Task: estimate the HSE06 hybrid DFT result for AuPbF3 (#139).
Answer: net magnetic moment μ 0.0 μB per atom

Task: estimate the optB86b-vdW result for Au4P2S6 (#12).
Answer: net magnetic moment μ 0.0 μB per atom

Q: What does r²SCAN+rVV10 give for HfCuTlTe3 (#65)?
A: The net magnetic moment μ is 0.0 μB per atom.

Task: estimate the r2SCAN meta-GGA result for AuLi2SCl (#62).
Answer: net magnetic moment μ 0.0 μB per atom

Task: estimate the r2SCAN meta-GGA result for K2RuCuAs2 (P-4m2).
Answer: net magnetic moment μ 0.0 μB per atom

Q: What does r²SCAN+rVV10 give for Ti2BiKO6 (#99)?
A: The net magnetic moment μ is 0.0 μB per atom.

Q: What does r2SCAN meta-GGA give for Pr2C3N6 (#12) (remark: 4f moments left out)?
A: The net magnetic moment μ is 0.0 μB per atom.

Q: What does r2SCAN meta-GGA give for Pb5Hg2Rh3Cs2 (#191)?
A: The net magnetic moment μ is 0.0 μB per atom.